When the MAX-phase Nb$_2$GaC(11$\bar{2}$0) surface (7.8 Å thick film) is calculated with DFT (r2SCAN), the mean distance to the nearest neighbour is 2.276 Å, the distance between the film's outermost nuclei is 6.252 Å and the shortest distance between two atoms is 2.064 Å.
We ran DFT (r2SCAN) on the Mg$_3$Y$_4$Bi(11$\bar{2}$0) surface (R$\bar{3}$m) (10.6 Å thick film) and found that its mean distance to the nearest neighbour is 3.199 Å, its distance between the film's outermost nuclei is 8.662 Å and its shortest distance between two atoms is 3.130 Å.
When the (11-20) surface of Y2TeSe (P63/mmc) (10.2 Å film) is calculated with DFT (PBEsol), the mean distance to the nearest neighbour is 2.809 Å, the distance between the film's outermost nuclei is 8.540 Å and the shortest distance between two atoms is 2.697 Å.
When the EuCd$_2$Sb$_2$(0001) surface (P$\bar{3}$m1) (14.9 Å thick film) is calculated with DFT (PBEsol), the mean distance to the nearest neighbour is 2.891 Å, the distance between the film's outermost nuclei is 12.18 Å and the shortest distance between two atoms is 2.748 Å.
We ran DFT (PBEsol) on a (0001) film of TaNi3 (about 13 Å thick, with Fe for the outermost Ni) and found that its mean distance to the nearest neighbour is 2.505 Å, its height between the outermost atoms is 10.59 Å and its distance from a replaced site to the nearest atom of the rest of the film is 2.512 Å.
When the (100) surface of Pt8Ni (I4/mmm) (4.1 Å film) is calculated with DFT (PBEsol), the mean distance to the nearest neighbour is 2.606 Å, the distance between the film's outermost nuclei is 2.577 Å and the shortest distance between two atoms is 2.557 Å.
We ran hybrid DFT (HSE06) on the NaIrS$_2$(10$\bar{1}$0) surface (P$\bar{3}$m1) (12.6 Å thick film) and found that its mean distance to the nearest neighbour is 2.459 Å, its distance between the film's outermost nuclei is 11.28 Å and its shortest distance between two atoms is 2.259 Å.
We ran DFT (PBEsol) on a (10-10) film of Ca3Mg3In2Ga (about 14 Å thick (on the ordered crystal's own axes), with Sr for the outermost Ca) and found that its mean distance to the nearest neighbour is 3.007 Å, its height between the outermost atoms is 12.78 Å and its distance from a replaced site to the nearest atom of the rest of the film is 3.318 Å.
When the ZrRhAs(010) surface (Pnma) (3.9 Å thick film) is calculated with DFT (r2SCAN), the mean distance to the nearest neighbour is 2.530 Å, the distance between the film's outermost nuclei is 2.685 Å and the shortest distance between two atoms is 2.502 Å.
We ran DFT (r2SCAN) on the Hf$_4$GaSnN$_2$(11$\bar{2}$0) surface (P$\bar{6}$m2) (8.0 Å thick film) and found that its mean distance to the nearest neighbour is 2.329 Å, its distance between the film's outermost nuclei is 6.838 Å and its shortest distance between two atoms is 2.082 Å.
When the Y$_2$IrNi(110) surface (Fm$\bar{3}$m) (9.5 Å thick film) is calculated with DFT (r2SCAN), the mean distance to the nearest neighbour is 2.796 Å, the distance between the film's outermost nuclei is 7.323 Å and the shortest distance between two atoms is 2.729 Å.
We ran DFT (r2SCAN) on the TaNbN$_2$(10$\bar{1}$0) surface (P$\bar{6}$2m) (14.6 Å thick film) and found that its mean distance to the nearest neighbour is 2.180 Å, its distance between the film's outermost nuclei is 13.13 Å and its shortest distance between two atoms is 2.035 Å.
We ran DFT (PBEsol) on a film with its surfaces parallel to the (101) planes of MgTi$_2$Ir$_2$ (thickness: approx. 11 Å, indexing: ordered cell, substitution: Co for outermost Ir) and found that its mean distance to the nearest neighbour is 2.541 Å, its height between the outermost atoms is 9.949 Å and its distance from a replaced site to the nearest atom of the rest of the film is 2.167 Å.
We ran DFT (PBEsol) on the (11-20) surface of GdZnPO (R-3m) (9.7 Å film) and found that its mean distance to the nearest neighbour is 2.278 Å, its distance between the film's outermost nuclei is 8.186 Å and its shortest distance between two atoms is 2.171 Å.
We ran DFT (PBEsol) on a film with its surfaces parallel to the (010) planes of Al$_2$Si$_2$O$_7$ (thickness: approx. 12 Å, indexing: ordered cell, substitution: In for outermost Al) and found that its mean distance to the nearest neighbour is 1.687 Å, its height between the outermost atoms is 11.32 Å and its distance from a replaced site to the nearest atom of the rest of the film is 1.974 Å.
When a film with its surfaces parallel to the (11$\bar{2}$0) planes of TiTaZnC (thickness: approx. 9 Å, indexing: ordered cell, substitution: Hf for outermost Ti) is calculated with DFT (PBEsol), the mean distance to the nearest neighbour is 2.182 Å, the height between the outermost atoms is 7.896 Å and the distance from a replaced site to the nearest atom of the rest of the film is 2.113 Å.
We ran hybrid DFT (HSE06) on the PbCd$_2$SeTe$_2$(010) surface (Cm) (4.5 Å thick film) and found that its mean distance to the nearest neighbour is 2.712 Å, its distance between the film's outermost nuclei is 2.928 Å and its shortest distance between two atoms is 2.572 Å.
We ran DFT (r2SCAN) on the WRu$_3$Si$_2$(110) surface (P4/mmm) (8.1 Å thick film) and found that its mean distance to the nearest neighbour is 2.487 Å, its distance between the film's outermost nuclei is 6.293 Å and its shortest distance between two atoms is 2.431 Å.
When the AgCu$_2$Sn$_4$(10$\bar{1}$1) surface (R$\bar{3}$m) (7.4 Å thick film) is calculated with DFT (r2SCAN), the mean distance to the nearest neighbour is 2.651 Å, the distance between the film's outermost nuclei is 5.783 Å and the shortest distance between two atoms is 2.587 Å.
We ran DFT (PBEsol) on a (101) film of Pd4Si (about 9 Å thick, with Au for the outermost Pd) and found that its mean distance to the nearest neighbour is 2.384 Å, its height between the outermost atoms is 8.029 Å and its distance from a replaced site to the nearest atom of the rest of the film is 2.430 Å.
When a film with its surfaces parallel to the (101) planes of Ag$_6$Al (approximately 9 Å thick, {771} in cubic notation, with zinc replacing the outermost silver) is calculated with DFT (PBEsol), the mean distance to the nearest neighbour is 2.722 Å, the height between the outermost atoms is 7.786 Å and the distance from a replaced site to the nearest atom of the rest of the film is 2.632 Å.
When the Sc$_3$Ga(10$\bar{1}$0) surface (P6$_3$/mmc) (10.7 Å thick film) is calculated with DFT (r2SCAN), the mean distance to the nearest neighbour is 2.981 Å, the distance between the film's outermost nuclei is 8.840 Å and the shortest distance between two atoms is 2.966 Å.
When the PdAu$_3$In(110) surface (Cmcm) (8.0 Å thick film) is calculated with DFT (r2SCAN), the mean distance to the nearest neighbour is 2.766 Å, the distance between the film's outermost nuclei is 7.165 Å and the shortest distance between two atoms is 2.693 Å.
We ran DFT (r2SCAN) on the Si$_3$C(11$\bar{2}$0) surface (P$\bar{6}$m2) (5.1 Å thick film) and found that its mean distance to the nearest neighbour is 2.008 Å, its distance between the film's outermost nuclei is 4.421 Å and its shortest distance between two atoms is 1.358 Å.
When the Ca$_3$CuN$_2$O(110) surface (P4/mmm) (9.8 Å thick film) is calculated with DFT (r2SCAN), the mean distance to the nearest neighbour is 2.098 Å, the distance between the film's outermost nuclei is 7.535 Å and the shortest distance between two atoms is 1.792 Å.
When the (100) surface of ZrMo4 (I4/m) (7.2 Å film) is calculated with DFT (r2SCAN), the mean distance to the nearest neighbour is 2.630 Å, the distance between the film's outermost nuclei is 5.728 Å and the shortest distance between two atoms is 2.529 Å.
When the In$_5$P$_2$AsSb$_2$(100) surface (Imm2) (8.7 Å thick film) is calculated with DFT (r2SCAN), the mean distance to the nearest neighbour is 2.607 Å, the distance between the film's outermost nuclei is 7.573 Å and the shortest distance between two atoms is 2.524 Å.
We ran DFT (r2SCAN) on the (0001) surface of Ir (P63/mmc) (15.5 Å film) and found that its mean distance to the nearest neighbour is 2.697 Å, its distance between the film's outermost nuclei is 13.22 Å and its shortest distance between two atoms is 2.686 Å.
When the MgTiAuAg(110) surface (F$\bar{4}$3m) (6.8 Å thick film) is calculated with DFT (r2SCAN), the mean distance to the nearest neighbour is 2.715 Å, the distance between the film's outermost nuclei is 4.873 Å and the shortest distance between two atoms is 2.624 Å.
When the (100) surface of CsPbBr3 (Cmcm) (8.9 Å film) is calculated with hybrid DFT (HSE06), the mean distance to the nearest neighbour is 2.995 Å, the distance between the film's outermost nuclei is 7.461 Å and the shortest distance between two atoms is 2.773 Å.
When the (10-11) surface of CaMg2P2O8 (P-3) (7.7 Å film) is calculated with hybrid DFT (HSE06), the mean distance to the nearest neighbour is 1.653 Å, the distance between the film's outermost nuclei is 6.312 Å and the shortest distance between two atoms is 1.509 Å.
We ran hybrid DFT (HSE06) on the BeTl$_2$SiTe$_4$(100) surface (I$\bar{4}$2m) (8.3 Å thick film) and found that its mean distance to the nearest neighbour is 2.694 Å, its distance between the film's outermost nuclei is 6.942 Å and its shortest distance between two atoms is 2.465 Å.